{"compound": "InGaZnO₄ (amorphous)", "system": "O atom (bonded to 1 In, 2 Ga and 1 Zn; 2.80 Å from the defect) at an O vacancy holding one H (charge +1; as H on metal; the missing O was bonded to 2 Ga and 1 Zn; nearest metals Ga at 1.8 Å, Zn at 2.0 Å, Ga at 2.8 Å, In at 2.9 Å and In at 3.4 Å)", "method": "DFT (r2SCAN)", "remark": "not checked against measurements; a learned potential made the glass; includes a lasting rearrangement of the glass; without the cell's charged background, about 0.2 eV higher per unit of positive charge; with the core hole its sign may differ", "initial-state oxygen 1s core-electron binding energy minus its mean value in the film without defects [eV]": 0.27, "initial-state O 1s core-level binding energy shift relative to the same atom in the defect-free structure [eV]": -0.07}